Computed values

4H-SiC in P63mc, -2.4% biaxial strain in the (0001) plane; DFT (r2SCAN); lattice constant a: 3.003 Å; lattice constant c: 10.12 Å; density: 3.371 g/cm³; mean distance to the nearest neighbour: 1.850 Å; shortest distance from C to its first shell of neighbours: 1.849 Å; longest distance from C to its first shell of neighbours: 1.887 Å [experimental value: unstrained SiC (4H, P63mc): a = 3.08 Å (may contain about 1 at% Al, X-ray diffraction), density 3.22 g/cm³ (298 K, from lattice parameters)]
GaCd2NaSe4 in No. 82; DFT (PBEsol) (remark: doubtful); mean electronic relative permittivity: 6.712; long-wavelength refractive index (mean over directions): 2.591
RuW in No. 51; hybrid DFT (HSE06); formation energy: 0.1 eV per atom
PbZnBr2I2 in C2/m; MACE-MPA-0+D3(BJ) (machine-learned potential); lowest optical phonon at the zone centre (negative if imaginary): 36.22 cm⁻¹
AgO2F6 in No. 2, at 1 GPa; r²SCAN+rVV10; largest spin moment on one atom: 0.329 μB
Pd3Ca2As in No. 166; hybrid DFT (HSE06); density of states within about 0.2 eV of the Fermi level: 0.473 states/eV per atom
NbHfCo4Si4 in No. 65, +1.6% uniaxial strain along [100]; DFT (r2SCAN); lowest optical phonon at the zone centre (negative if imaginary): 116.2 cm⁻¹
BiPbCsF6 in No. 149; DFT (PBEsol); lowest optical phonon at the zone centre (negative if imaginary): -75.12 cm⁻¹; mean electronic relative permittivity: 2.410; long-wavelength refractive index (mean over directions): 1.552; birefringence (extraordinary less ordinary index): -0.138